Computed values

r²SCAN predicts that Mn2Co4AlAs [I41/amd] has a formation enthalpy of -0.33 eV/atom.
r²SCAN gives hexagonal Sr2Ca2PtSbTe3 [P63/mmc] a formation enthalpy of -1.65 eV/atom.
G₀W₀@HSE06 gives orthorhombic RuPt2Sb2As2Te2 [Pbca] (start: HSE06) a minimum direct G0W0 band gap (HSE06 starting point) of 0.60 eV and a difference between the lowest direct and fundamental band gaps (E_dir − Eg) from G₀W₀ on top of HSE06 of 0.28 eV.
r2SCAN, against HSE06's band edges gives a Cu_i center in orthorhombic Al2SiO5 [Pnnm] an EC − ED of 2.06 eV, an acceptor level above the VBM of 5.10 eV and an energy separation between the deepest defect level and the nearest band edge of 2.06 eV.